Simulation summary

Crystal	Symmetry	Method	Remark	Result
GeSi4C4Sn	No. 160	SevenNet-0 (machine-learned potential)	without LO-TO splitting	highest optical phonon frequency at Γ 821 cm⁻¹
Zn2Mg2S3Se	No. 156	HSE06 hybrid DFT	-	calculated direct gap Eg,dir 2.999 eV